Simulation summary

At the DFT-PBE level, SnBiSbTe$_{4}$ [P2$_{1}$/m] (remark: doubtful: it includes the strain energy of another functional's geometry) shows an enthalpy of formation of -0.20 eV atom⁻¹. At the DFT-PBEsol level, CaMg9FeCo [P-6m2] shows an enthalpy of formation of 0.14 eV atom⁻¹.